r2SCAN gives Ca2LaNi3Pt6 (R-3m) a μ_0M of 0.089 T and a spin polarization at the Fermi level of -14 %. r²SCAN+U predicts that Ce4AmO9 (Imm2) has a μ_0M of 0.40 T and a spin polarization at the Fermi level of 100 %. r2SCAN predicts that LiMnUS4 (Imma) has a μ_0M of 0.45 T and a spin polarization at the Fermi level of 100 %. r2SCAN gives FeNi8Pd3 (Pm) a μ_0M of 0.81 T and a spin polarization at the Fermi level of -70 %. r2SCAN predicts that Ti2CrCo (Fm-3m) has a μ_0M of 0.50 T and a spin polarization at the Fermi level of -32 %. r2SCAN gives FeNi2Pt (P4/mmm) a μ_0M of 1.26 T and a spin polarization at the Fermi level of -55 %. r²SCAN+U predicts that BaMg30CoO32 (P4/mmm) has a μ_0M of 0.056 T. r²SCAN+U+rVV10 gives Ba2VI6 (P21/c) a μ_0M of 0.099 T. r²SCAN+rVV10 predicts that Ba8NiPd2 (C2/m) has a μ_0M of 0.009 T and a spin polarization at the Fermi level of -1 %. r2SCAN predicts that Y4Fe3IrSi4 (P-4m2) has a μ_0M of 0.024 T and a spin polarization at the Fermi level of 34 %. r2SCAN predicts that Zr3Fe8Al (P3m1) has a μ_0M of 1.01 T and a spin polarization at the Fermi level of -10 %. r²SCAN+U predicts that Ra4LuMn3O12 (R-3m) has a μ_0M of 0.33 T and a spin polarization at the Fermi level of 92 %. r²SCAN+rVV10 gives Mn2PdTe6 (P-31m) a μ_0M of 0.33 T and a spin polarization at the Fermi level of 51 %. r2SCAN predicts that Ba3Mg2Ga2 (Pbcm) has a μ_0M of 0.001 T and a spin polarization at the Fermi level of 89 %. r2SCAN predicts that Y6Co2Au (Immm) has a μ_0M of 0.020 T and a spin polarization at the Fermi level of 11 %. r²SCAN+rVV10 gives Na2CeAcS4 (P2/m) a μ_0M of 0.057 T. r2SCAN predicts that Fe2Ni5Rh5 (C2/m) has a μ_0M of 1.14 T and a spin polarization at the Fermi level of -29 %. r²SCAN+U predicts that Ba3Nb2MoO9 (P-3m1) has a μ_0M of 0.11 T and a spin polarization at the Fermi level of -100 %. r2SCAN gives Ta2Ni3Al (P63/mmc) a μ_0M of 0.34 T and a spin polarization at the Fermi level of 51 %. r2SCAN gives Zr5CoZn4 (P4/mmm) a μ_0M of 0.094 T and a spin polarization at the Fermi level of 25 %. r²SCAN+U+rVV10 predicts that V(NH3)3F3 (P21/c) has a μ_0M of 0.18 T. r²SCAN+rVV10 predicts that C22H22N4NiO4 (P-1) has a μ_0M of 0.045 T. r2SCAN predicts that V6Cr5Fe (Immm) has a μ_0M of 0.21 T and a spin polarization at the Fermi level of -65 %. r2SCAN gives Ba2PuO2(AsO4)2 (C2/m) a μ_0M of 0.093 T.